* β-Si3N4 [P63/m], Os on Si's site, charge +2, spin 1, about Cs symmetry, nucleus: Os with 4 N at 1.81 to 1.89 Å, part of the defect and with the most spin: PBEsol on HSE06 geometries (remark: transition-metal guests' couplings missed their lab check; the ground state is unsure; the orbital term is left out, and may be large; the isotropic part lacks core polarization) axial part b of the ¹⁸⁹Os hyperfine interaction (A∥ = a<sub>iso</sub> + 2b) -19.3 MHz
* wurtzite AlN, Os incorporated on the Al sublattice, charge 0, spin 1/2, about Cs symmetry, nucleus: Os with 4 N at 2.00 to 2.14 Å, part of the defect and with the most spin: r2SCAN on HSE06 geometries (remark: transition-metal guests' couplings missed their lab check; the orbital term is left out, and may be large; the isotropic part lacks core polarization; in a test radical the isotropic part was over 25% off the all-electron value) axial part b of the ¹⁸⁹Os hyperfine interaction (A∥ = a<sub>iso</sub> + 2b) 73.4 MHz
* bixbyite In<sub>2</sub>O<sub>3</sub> [Ia-3, cubic], Os incorporated on the In sublattice, charge +2, spin 3/2, on the In site with 6 O at a mean 2.18 Å, about S6 symmetry, nucleus: Os with 6 O at 1.97 to 1.98 Å, part of the defect and with the most spin: DD-PBE0 on HSE06 geometries (remark: transition-metal guests' couplings missed their lab check; the orbital term is left out, and may be large; the isotropic part lacks core polarization) axial part b of the ¹⁸⁹Os hyperfine interaction (A∥ = a<sub>iso</sub> + 2b) 2.91 MHz
* alpha-Al<sub>2</sub>O<sub>3</sub>, Os incorporated on the Al sublattice, charge +1, spin 1, about C1 symmetry, nucleus: Os with 6 O at 1.94 to 2.02 Å, part of the defect and with the most spin: PBEsol on HSE06 geometries (remark: transition-metal guests' couplings missed their lab check; not fully relaxed; the orbital term is left out, and may be large; the isotropic part lacks core polarization) axial part b of the ¹⁸⁹Os hyperfine interaction (A∥ = a<sub>iso</sub> + 2b) 43.4 MHz
* diamond (C), substitutional Os dopant, charge -1, spin 1/2, about C3v symmetry, nucleus: Os with 12 C at 1.82 to 2.59 Å, part of the defect and with the most spin: DD-PBE0 on HSE06 geometries (remark: transition-metal guests' couplings missed their lab check; the orbital term is left out, and may be large; the isotropic part lacks core polarization) axial part b of the ¹⁸⁹Os hyperfine interaction (A∥ = a<sub>iso</sub> + 2b) 161 MHz